Calculated properties

formula, space group, system, method, remark, result
CoSi₂ (cobalt disilicide), Fm-3m, Ga at the Si position, RPBE, not checked against measurements, "formation energy relative to the most stable Ga site in the extreme Co-rich limit, where a native defect has zero formation energy 0.00 eV; formation energy relative to the most stable Ga site in the extreme Si-rich limit, where a native defect has zero formation energy 0.20 eV; formation energy above that of the most favorable Ga site, for chemical potentials at the middle of their allowed range 0.00 eV"
orthorhombic Pca2_1 Hf₀.₅Zr₀.₅O₂ with La and Al on 3.12% and 3.12% of the cation sites and compensating V_O on 1.56% of the O sites, -, "zero stress, single Hf₁₅Zr₁₅LaAlO₆₃ SQS, homogeneous polarization switching via the tetragonal phase", r2SCAN+rVV10, this method missed its lab check; the tetragonal structure is distorted; real films switch at far lower fields, "intrinsic switching field from the maximum slope of the energy path, forward 18.6 MV/cm; intrinsic E_c from the steepest slope of the path (backward) 9.1 MV/cm"
gaseous SnEt3, -, name: triethyltin, r2SCAN-D4//ωB97X-D3(BJ), not checked against measurements, IP_vert 6.94 eV; AIE 6.18 eV; vertical first electron affinity 0.90 eV; adiabatic electron affinity (AEA) 1.55 eV; vertical detachment energy (VDE) of the anion 1.86 eV
bare cobalt(0001), -, "HfCl4 adsorbed on a full inhibitor layer of butanal (bound by butanal → C4H7O* + ½ H2; 6.1 per nm²), 1.47 nm² supercell", r2SCAN+rVV10, -, "shortest hafnium–hydrogen distance, from the molecule to an inhibitor 2.77 Å; vertical distance of the precursor's Hf above the undisturbed layer's highest heavy atom 3.3 Å; adsorbate net charge from Bader analysis 0.00 e"
ZnO (zinc oxide), -, "H-vacancy pair (Hᵢ–V_Zn), charge -1, Cs symmetry, local vibrational mode: the highest of 5 found about its light atoms, mainly a stretch of O-H", RPBE at r2SCAN's lattice, further local modes may be missing, harmonic vibrational wavenumber 3358 cm-1
gaseous GeCl4(SMe2), -, -, PBE0-D3(BJ), -, shortest Ge–Cl bond distance between the central atom and a ligand 2.113 Å; maximum Ge-Cl distance between the central atom and its ligands 2.123 Å; central-atom-to-ligand Ge-S distance 3.645 Å; central Ge atomic charge from intrinsic atomic orbitals 1.03 e; QTAIM charge on the central Ge 1.99 e
H₂O on AlN(0001) with 0.75 F per top Al atom, -, "adsorbed without dissociation, 1.00/nm²", r2SCAN+rVV10, the slab has an unscreened polarization field; a bond of the surface opens, slab deformation energy 0.57 eV; molecular deformation energy on adsorption 0.07 eV; interaction energy between the deformed adsorbate and the deformed surface -2.99 eV; nonlocal dispersion component of E_ads -0.11 eV; ΔZPE_ads 0.13 eV; maximum harmonic frequency of the adsorbate 3489 cm-1
amorphous HfO₂ capacitor with TiN(001) electrodes and 5.2 excess O atoms per nm², -, "interstitial B (2.4 Å into the amorphous HfO2 from the electrode's outer plane; nearest its centre are B at 0.0 Å, O at 1.4 Å and O at 1.4 Å) in a stack", PBEsol on r2SCAN geometries, "atoms' shifts narrowly missed their lab check; one small model of the interface; the stack has a lower, rebuilt form; includes a wider rearrangement of the stack", "defect-induced chemical shift of the titanium 2p binding energy (initial state, one atom, lower-valued of 2 environments at 3.0 Å from the defect centre) -0.41 eV; defect-induced chemical shift of the titanium 2p binding energy (initial state, one atom, higher-valued of 2 environments at 3.0 Å from the defect centre) 0.49 eV; initial-state contribution to the defect-induced O 1s binding-energy shift of an atom 3.0 Å from the defect's center 0.51 eV; initial-state contribution to the defect-induced Hf 4f binding-energy shift of an atom 3.0 Å from the defect's center 0.01 eV; initial-state contribution to the defect-induced O 1s binding-energy shift of an atom 3.1 Å from the defect's center 0.15 eV; initial-state contribution to the defect-induced Hf 4f binding-energy shift of an atom 3.2 Å from the defect's center -0.17 eV"
diamond cubic Si, Fd-3m, "Y on Si's site, in its lowest form at each charge", DFT-r2SCAN, -, "relaxation volume in charge state -1 with the Fermi level at the valence band maximum 9.4 Å^3; relaxation volume in charge state -1 with the Fermi level at the conduction band minimum 12.2 Å^3; dE_f/dε_∥ ((001) biaxial strain, tension positive, charge state -1, E_F = E_VBM) -72 meV/%; dE_f/dε for uniaxial stress ∥ [110] (ε > 0 in tension, q = -1, E_F = E_VBM, min. over orientations) -40 meV/%; max. dE_f/dε over orientations (uniaxial stress ∥ [110], tensile ε > 0, q = -1, E_F = E_VBM) -27 meV/%"
HfO₂ in space group Pca2₁ (No. 29), -, "single-domain (101) epitaxial film at +3% in-plane biaxial strain, 1 ∥ long axis, 3 ∥ polarization defined relative to the fluorite phase", DFT-r2SCAN, not checked against measurements; functionals disagree widely, piezoelectric modulus e33 -3.09 C m⁻²
H-covered Si(001)-2×1, -, "reaction SiH3CH3(g) + H* → SiH2CH3* + H2(g) (exchange with a surface group; the two bonds swap partners) at a surface Ge atom next to Ge, 2.36 nm² cell", transition-state theory on HSE06-D3(BJ)//r2SCAN+rVV10 with a ωB97M-V cluster correction, not checked against measurements, log10 of the number of barrier crossings per second per free site from the gas at 1 Torr and 400 °C -12.0; log10 of the number of barrier crossings per second per free site from the gas at 1 Torr and 600 °C -8.4; log10 of the number of barrier crossings per second per free site from the gas at 1 Torr and 800 °C -6.1; log10 of the number of barrier crossings per second per free site from the gas at 1 Torr and 1000 °C -4.5; log10(k_f/s⁻¹) at 400 °C starting from the adsorbed pre-reaction complex -4.0; log10(k_f/s⁻¹) at 600 °C starting from the adsorbed pre-reaction complex -0.1
AlF₂* → AlF* + F* on Ru(0001), -, -, RPBE//rev-vdW-DF2, -, energy barrier for the surface reaction from the adsorbed initial state 1.05 eV
vapor-phase conversion of Co(CO)₂(NO) and N₂O to CoO(CO)₂(NO) and N₂ via oxygen transfer, -, -, PBE0-D3(BJ)//ωB97X-D3(BJ), "the same calculation in ωB97M-V missed its lab check on transition metals' reaction enthalpies; spin-contaminated; a species has a lower, rearranged form", 298 K reaction enthalpy -63.0 kJ mol⁻¹
HfZrO₄ (HZO), Pc, "H-vacancy pair (Hᵢ–V_Zr), polar orthorhombic phase, Hf and Zr in alternate (001) planes, charge -1, C1 symmetry, atom: the defect's O, with 1 O, 1 Zr and 2 Hf as neighbours", DFT-r2SCAN, -, Einstein frequency along the stiffest axis (all other atoms fixed) 643 cm-1; Einstein wavenumber along the intermediate principal axis (all other atoms fixed) 503 cm-1; Einstein wavenumber along the softest principal axis (all other atoms fixed) 283 cm-1
amorphous Ga-Zn mixed oxide with a molar Ga-to-Zn ratio of 1:2, -, "Zn atom (neighbours O at 1.90, 1.96 and 2.02 Å; nearest metal Zn at 2.79 Å; 1.71 Å from the defect) with the most spin in its sphere at an O vacancy (charge +1; the missing O was bonded to 4 Zn; nearest metals Zn at 1.7 Å, Zn at 2.1 Å, Zn at 2.1 Å, Zn at 2.6 Å and Zn at 3.2 Å)", HSE06 on r2SCAN geometries, not checked against measurements; a learned potential made the glass; the isotropic part lacks core polarization; this form is never the stable one in HSE06, ⁶⁷Zn Fermi contact coupling constant 322 MHz; ⁶⁷Zn HFC tensor principal value of least magnitude 310 MHz; principal value of A(⁶⁷Zn) with the second-largest magnitude 312 MHz; largest-magnitude principal component of the zinc-67 hyperfine interaction 342 MHz
"SiClI_ad → SiCl_ad + I_ad on PtSi (011) (Si-terminated, axes b < a < c)", -, -, rev-vdW-DF2, this method missed its lab check, energy barrier for the surface reaction from the adsorbed initial state 0.06 eV
amorphous In-Ga-Zn oxide (In:Ga:Zn = 1:3:2), -, "O atom (bonded to 2 Ga and 2 Zn; 2.81 Å from the defect) at interstitial H (charge -1; as H on metal; nearest metals Zn at 1.6 Å, In at 2.1 Å, Ga at 2.4 Å, Ga at 3.1 Å and Ga at 3.2 Å)", DFT-r2SCAN, "not checked against measurements; a learned potential made the glass; usually not the lowest form at this charge; includes a lasting rearrangement of the glass; without the cell's charged background, about 0.2 eV higher per unit of positive charge; with the core hole its sign may differ", "initial-state O 1s binding energy relative to the average for oxygen in the defect-free film 0.67 eV; O 1s binding energy shift without final-state effects, relative to the same atom in the absence of the defect -0.09 eV"
4H-silicon carbide, P6₃mc, "O at the C position, at the 2b Wyckoff position with 4 Si nearest neighbours, average distance 1.88 Å", DFT-r2SCAN, -, distance between O and its nearest neighbor Si in the +1 charge state 1.85 Å; O dopant offset from the lattice site at q = +1 0.40 Å; distance between O and its nearest neighbor Si in the 0 charge state 1.77 Å; O dopant offset from the lattice site at q = 0 0.66 Å
bare tungsten(110), -, "methanethiol adsorbed, at a gas pressure of 10 Pa, in a 1.13 nm² simulation cell", transition-state theory on optB88-vdW//r2SCAN+rVV10, not checked against measurements, "log10 of the equilibrium fractional coverage of the molecular (non-dissociated) precursor state at 250 °C, ignoring its reactions 0.0"
Si–N bond rupture upon HF attack on the silicon nitride model compound Si(NHSiH₃)F₂-NHSiH₃ in aqueous media, -, "with 3 extra explicit water molecules and 1 M etchant, via an associative route", ωB97M-V/SMD//B3LYP-D4, "this method missed its lab check; no saddle was found, so a constrained structure stands in for it", ΔG‡ for Si-N bond cleavage via TS3 measured from the separated reactants at 25 °C 0.5 kJ mol⁻¹
bare TiN(100), -, "reaction [C2H3O2]* + Hf(NMe2)4 → NMe2* + [C2H3O2]Hf(NMe2)3* (Hf(NMe2)4 = tetrakis(dimethylamido)hafnium) at a full inhibitor layer of acetic acid (bound by AcOH → C2H3O2* + ½ H2; 5.6 per nm²), 1.78 nm² cell", rev-vdW-DF2//r2SCAN+rVV10, "not checked against measurements; from a constrained structure, not a true saddle; its electronic state is in doubt", barrier height measured from the adsorbed state 3.57 eV
"SiO₂ (nitrided) on SiC (4H polytype, (11-20) plane)", -, "Si atom (bonded to 1 O at 1.60 Å, 1 N at 1.76 Å and 2 C at 1.84 to 1.88 Å; 1.8 Å from the defect's centre; 0.8 Å into the 4H-SiC from the interface) at a C dangling bond (backed by three Si) (charge 0; spin moment 1 μB; 0.8 Å into the 4H-SiC from the interface) in a stack", HSE06 ΔSCF, atoms' shifts narrowly missed their lab check; one small model of the interface; the mean of any spin-split line; the frozen core made Si's shifts 12% too large in test molecules, ΔBE(Si 2p) vs. the interior average of defect-free 4H-SiC 0.86 eV
Ba-doped tetragonal (P42/nmc) HfO₂ with Ba on 3.12% of cation sites and compensating vacancies on 1.56% of O sites, -, "Hf₃₁BaO₆₃ SQS supercell, one configuration, matched to the polar phase's (111) plane at +3% biaxial strain, own lowest-energy orientation", HSE06 on r2SCAN+rVV10 geometries, "the same calculation in r2SCAN+rVV10 missed its lab check; the tetragonal cell is distorted, and is tetragonal only on average", energy above the polar Pca2_1 film 15.9 meV per formula unit
gaseous Hf(NH2)2, -, name: diamidohafnium, ωB97X-D3(BJ), -, centre-to-ligand Hf–N distance 2.005 Å; ∠N–Hf–N 132 degrees